Simulation summary

r²SCAN predicts that tetragonal TiRhPtIn in I-4m2 has an average DOS within approximately ±0.2 eV of the Fermi level of 0.366 states/eV per atom, a mean Fermi velocity ⟨vF⟩ of 2.537 10⁵ m/s, a ħω_p (directional average) of 2.277 eV, a c-axis unscreened plasma energy of 3.096 eV, a direction-averaged resistivity scaling figure of merit (ρ0λ) of 43.38 10⁻¹⁶ Ω m² and a ρ0 × λ (∥ c) of 25.20 10⁻¹⁶ Ω m². rev-vdW-DF2 gives cubic MgLaYAl in F-43m an average DOS within approximately ±0.2 eV of the Fermi level of 0.696 states/eV per atom and a mean Fermi velocity ⟨vF⟩ of 2.928 10⁵ m/s. LDA (VWN) gives Hg4SSe3 in R-3m (remark: doubtful) an average DOS within approximately ±0.2 eV of the Fermi level of 0.474 states/eV per atom. WC predicts that CsCl-type RuSi in Pm-3m (uniaxial strain ∥ [111]: -2.4%) has an average DOS within approximately ±0.2 eV of the Fermi level of 0.104 states/eV per atom. optB88-vdW gives Rh5Sb3 in Cmmm an average DOS within approximately ±0.2 eV of the Fermi level of 0.896 states/eV per atom. optB86b-vdW gives monoclinic PdAu4Sn in C2/m (+0.75% equibiaxial strain in (010)) an average DOS within approximately ±0.2 eV of the Fermi level of 0.354 states/eV per atom. DFT-LDA gives tetragonal WInAl2 in I4/mmm an average DOS within approximately ±0.2 eV of the Fermi level of 0.730 states/eV per atom and a mean Fermi velocity ⟨vF⟩ of 2.649 10⁵ m/s. MS-PBEl predicts that orthorhombic ZrZnSb2 in Amm2 has an average DOS within approximately ±0.2 eV of the Fermi level of 0.569 states/eV per atom. HSE gives trigonal ordered PbGe0.5Si2.5 in P3m1 an average DOS within approximately ±0.2 eV of the Fermi level of 0.088 states/eV per atom. HSE gives tetragonal MoCo in P4/mmm an average DOS within approximately ±0.2 eV of the Fermi level of 0.399 states/eV per atom and a mean Fermi velocity ⟨vF⟩ of 8.610 10⁵ m/s. GGA-PBEsol predicts that ZrAlSe in P4/nmm has an average DOS within approximately ±0.2 eV of the Fermi level of 0.492 states/eV per atom. AM05 gives hexagonal BaCuSn in P-6m2 (in the BaAuSn lattice) an average DOS within approximately ±0.2 eV of the Fermi level of 0.555 states/eV per atom and a mean Fermi velocity ⟨vF⟩ of 4.275 10⁵ m/s. HSE predicts that orthorhombic TaWRu4 in Cmmm has an average DOS within approximately ±0.2 eV of the Fermi level of 0.404 states/eV per atom. r2SCAN+SOC gives Ta3Mo5 in Im-3m (on the lattice of V3Mo5) an average DOS within approximately ±0.2 eV of the Fermi level of 0.434 states/eV per atom. DFT-LDA predicts that tetragonal Zr4AlSn in I422 has an average DOS within approximately ±0.2 eV of the Fermi level of 0.800 states/eV per atom. HSE03+SOC gives SnSTe in P63mc (+1% uniaxial strain along [1-100]) an average DOS within approximately ±0.2 eV of the Fermi level of 0.159 states/eV per atom. HSE12s gives Zr2Ti2SnSb in I4mm an average DOS within approximately ±0.2 eV of the Fermi level of 0.647 states/eV per atom. HSE gives tetragonal Ti2PdIn in P4/mmm an average DOS within approximately ±0.2 eV of the Fermi level of 0.827 states/eV per atom and a mean Fermi velocity ⟨vF⟩ of 4.214 10⁵ m/s. GGA-PBEsol predicts that Fe2Co3Ge in P-3m1 (-1% uniaxial strain along [0001]) has an average DOS within approximately ±0.2 eV of the Fermi level of 0.859 states/eV per atom, a degree of spin polarisation around EF of -56.22 %, a largest local magnetic moment (spin contribution) of 2.763 μ_B, a strain energy of 1.178 meV per atom and a uniaxial normal stress (compression negative) of -3.346 GPa. MS-PBEl gives hexagonal Ni2Ge in P63/mmc (-1% equibiaxial strain in (0001)) an average DOS within approximately ±0.2 eV of the Fermi level of 0.589 states/eV per atom, a strain energy of 3.226 meV per atom and a mean in-plane stress (negative in compression) of -4.907 GPa. DFT-LDA gives monoclinic Sc3SeS in P2/m (in the In3SeS lattice) an average DOS within approximately ±0.2 eV of the Fermi level of 0.865 states/eV per atom. r²SCAN gives tetragonal YZn2Ga2 in I4/mmm (at p = 4.5 GPa) an average DOS within approximately ±0.2 eV of the Fermi level of 0.221 states/eV per atom. AM05+SOC predicts that cubic Mo6IrCu in Pm-3 has an average DOS within approximately ±0.2 eV of the Fermi level of 1.026 states/eV per atom. AM05 gives YPt3B2 in P6/mmm an average DOS within approximately ±0.2 eV of the Fermi level of 0.591 states/eV per atom. HLE17 gives trigonal SnGeSi in P-3m1 (+3% equibiaxial strain in (0001)) an average DOS within approximately ±0.2 eV of the Fermi level of 0.047 states/eV per atom. HSE predicts that trigonal Fe2Co in P-3m1 (+1.5% equibiaxial strain in (0001)) has an average DOS within approximately ±0.2 eV of the Fermi level of 0.319 states/eV per atom, a degree of spin polarisation around EF of -38.28 %, a largest local magnetic moment (spin contribution) of 3.153 μ_B, a strain energy of 6.008 meV per atom and a mean in-plane stress (negative in compression) of 5.301 GPa. GGA-PBEsol predicts that SnGe4Pb in P3m1 has an average DOS within approximately ±0.2 eV of the Fermi level of 0.132 states/eV per atom, a shear modulus (VRH average) of 27.74 GPa, a Young's modulus (Voigt–Reuss–Hill average) of 70.50 GPa, a C11 of 91.02 GPa, a C12 of 32.35 GPa and a C13 of 29.17 GPa. GGA-PBEsol gives orthorhombic Ta3CN2 in Amm2 an average DOS within approximately ±0.2 eV of the Fermi level of 0.222 states/eV per atom, a ħω_p (directional average) of 3.740 eV and a direction-averaged resistivity scaling figure of merit (ρ0λ) of 19.56 10⁻¹⁶ Ω m². r²SCAN gives hexagonal Pd5Ga in P-62m (remark: doubtful) an average DOS within approximately ±0.2 eV of the Fermi level of 0.733 states/eV per atom. mBEEF gives rutile RuO2 (uniaxial strain ∥ [100]: +1.5%) an average DOS within approximately ±0.2 eV of the Fermi level of 0.487 states/eV per atom, a strain energy of 0.806 meV per atom and a uniaxial normal stress (compression negative) of 1.833 GPa. optB88-vdW gives NiCuAl2 in P3m1 an average DOS within approximately ±0.2 eV of the Fermi level of 0.416 states/eV per atom and a mean Fermi velocity ⟨vF⟩ of 5.753 10⁵ m/s. rSCAN predicts that Ni3S2 in R32 has an average DOS within approximately ±0.2 eV of the Fermi level of 0.398 states/eV per atom.